otherwise clean Ge(001)-(2×1) surface, reaction F* + H* → HF(g) (recombinative desorption) at the two atoms of one dimer (Ge-F and Ge-H), 2.56 nm² cell | transition-state theory on rev-vdW-DF2//r2SCAN+rVV10 (remark: r2SCAN+rVV10 missed its lab check on barriers) | log10(k/s⁻¹) at 300 °C: 0.7 | log10(k/s⁻¹) at 400 °C: 2.6 | log10(k/s⁻¹) at 500 °C: 4.0
α-cristobalite SiO2(101) slab with 4.9 single Si–OH groups per square nanometer of surface, reaction O-Mg(C5H5)* + N2H4 → O-Mg(NHNH2)* + CpH (co-reactant's ligand exchange; following O-H* + MgCp2 → O-Mg(C5H5)* + CpH; the grafted Mg is bonded to one O and one OH of the surface), 1.63 nm² cell | transition-state theory on RPBE//r2SCAN+rVV10 (remark: r2SCAN+rVV10 missed its lab check on barriers; a lower path may exist) | log10(k/s⁻¹) from the adsorbed state at 400 °C: 7.6
InAs (111)B (clean, 2x2 reconstruction), reaction AsH2C(CH3)3(g) → AsHC(CH3)3* + H* (dissociative adsorption) at two atoms of one trimer (bare As and bare As), 1.92 nm² cell | transition-state theory on r2SCAN+rVV10 (remark: this method missed its lab check on barriers) | log10(k/s⁻¹) from the adsorbed state at 400 °C: -0.8 | log10(k/s⁻¹) from the adsorbed state at 550 °C: 1.7 | log10(k/s⁻¹) from the adsorbed state at 700 °C: 3.4
amorphous Si2N2O with 1.7 NH2, 3.4 OH and 3.4 NH per nm², etch step (*NH)2(*O)Si(OH) + HF(g) + HF(g) → (*NH)(*O)SiF(OH) + *NH2 + HF(g) (HF breaking the Si-N back bond, with a second HF as the proton's relay), at the Si that starts bonded to O at 1.62, O at 1.66, N at 1.70 and N at 1.73 Å, whose 1.73 Å bond breaks, 1.18 nm² cell | transition-state theory on RPBE//r2SCAN+rVV10 (remark: r2SCAN+rVV10 missed its lab check on barriers; a higher saddle may lie on the way; its edge-sharing tetrahedra may be unusually reactive; one patch of a glass that a learned potential made; one site of one small amorphous model; the surface is metastable, as it has a lower form) | log10(k/s⁻¹) for barrier crossing from the adsorbed state at 25 °C: -3.5 | log10(k/s⁻¹) for barrier crossing from the adsorbed state at 250 °C: 3.6 | log10(k/s⁻¹) for barrier crossing from the adsorbed state at 600 °C: 7.3